Computed values

compound  space group  case  theory  remark  result
YSc4AlN6  C2/m  neutral Sc vacancy (site 2 of 2), 36-atom cell, from the pure elements  BEEF-vdW  doubtful: it includes the strain energy of another functional's geometry  defect formation energy 8.51 eV
ScHf2Co4Si4 (scandium hafnium cobalt silicide)  C2/m  Ti incorporated on the Hf sublattice, 1 out of 6  HSE06 hybrid DFT  -  density of states within about 0.4 eV of the Fermi level 0.384 states/eV per atom
Li2SrSnSe4 (lithium strontium tin selenide)  I-42m  (100) surface, slab thickness = 10.5 Å  r2SCAN+SOC  doubtful: it includes the strain energy of another functional's geometry  surface energy 0.38 J/m²
ZrIr2Pt intermetallic  P4/mmm  neutral vacant Ir site, 32-atom cell, μ_i = μ_i(pure element)  GGA-PBEsol  -  defect formation energy 2.40 eV
Cs2KRhCl6 (cesium potassium rhodium chloride)  Fm-3m  Ba incorporated on the K sublattice, 1 out of 4  DD-r2SCANH  -  calculated widest gap near the Fermi level 3.163 eV; net spin moment of the cell 1 μB; largest spin moment on one atom 0.321 μB
YCuIn intermetallic  P-62m  (10-10) surface, slab thickness = 19.3 Å  GGA-PBEsol  -  surface energy 1.51 J/m²
Sc3Ni2In4  P-6  neutral Ni-on-In antisite (11-fold site), 27-atom cell  DFT-LDA  -  density of states within about 0.4 eV of the Fermi level 0.547 states/eV per atom
RuCoCu2Al4 intermetallic  P4mm  Sn incorporated on the Al sublattice (next to 6 Al, 4 Co and 4 Cu), 1 out of 16  GGA-PBEsol  -  density of states within about 0.4 eV of the Fermi level 0.331 states/eV per atom; spin polarisation near the Fermi level -0.90 %; net spin moment of the cell 1.284 μB; largest spin moment on one atom 0.392 μB
MgLaRu2Ge2 (magnesium lanthanum ruthenium germanide)  P4mm  neutral Ge-on-Mg antisite, 24-atom cell, μ_i = μ_i(pure element)  GGA-PBEsol  -  defect formation energy 0.81 eV
SrAg2Te2 (strontium silver telluride)  C2/c  -  HSE06 hybrid DFT  -  volume 31.7 Å³ per atom
Ti3Mo2 intermetallic  -  thin film exposing the (0001) face, approximately 9 Å thick, {111} in cubic notation  r2SCAN meta-GGA  -  density of states within about 0.2 eV of the Fermi level 1.281 states/eV per atom
Mg4Zn3O7 (magnesium zinc oxide)  I4/mmm  -  r2SCAN meta-GGA  -  lattice constant a 2.992 Å; lattice constant c 29.67 Å
YHfNi  P4/nmm  neutral Y vacancy, 24-atom cell  r2SCAN meta-GGA  -  density of states within about 0.4 eV of the Fermi level 0.910 states/eV per atom
La4RuAu3  Pmm2  -  PET-OMAD-S (machine-learned potential)  doubtful: it relaxed to a cell whose proportions differ from the given one's by over 8%  energy of formation -0.71 eV per atom
Ge5SSe3Te  R3m  -  GGA-PBEsol  -  calculated smallest direct gap 0.327 eV
Y5RhAu4  P4/mmm  (110) surface, 5.0 Å film  HISS  doubtful: it includes the strain energy of another functional's geometry  surface energy 1.05 J/m²